At the r²SCAN level, the Hf-Mo-Co-Al compound Hf5Mo2Co8Al5 (I4/mmm) shows a compression modulus of 162 GPa.

At the r²SCAN level, CsMnTe2 (I-4m2) shows a compression modulus of 22 GPa.

At the PBEsol level, Nb4V3Mn11 (P4/mmm) shows a compression modulus of 227 GPa.

At the r²SCAN level, Ag2PbCdO4 (C2/m) shows a compression modulus of 101 GPa.